Formula  Case  Method  Remark  Result
amorphous gallium-zinc oxide (1:1 Ga:Zn)  Zn atom (bonded to 4 O; 3.68 Å from the defect) at an O vacancy holding two H (charge 0; as two H on metals; the missing O was bonded to 2 Ga and 2 Zn; nearest metals Ga at 1.9 Å, Zn at 2.3 Å, Zn at 2.7 Å, Zn at 3.0 Å and Ga at 3.0 Å)  HSE06 on r2SCAN geometries  such values missed their lab check; a learned potential made the glass; the sign means little, as η is near 1  quadrupole coupling C_Q of ⁶⁷Zn 14.8 MHz
CH3CH2I on the (110) surface of molybdenum  -  r2SCAN+rVV10//rev-vdW-DF2  the same calculation in rev-vdW-DF2 missed its lab check on binding energies  harmonic free energy of adsorption at 10 Pa (200 °C) -0.35 eV; harmonic free energy of adsorption at 10 Pa (300 °C) -0.11 eV; harmonic free energy of adsorption at 10 Pa (400 °C) 0.13 eV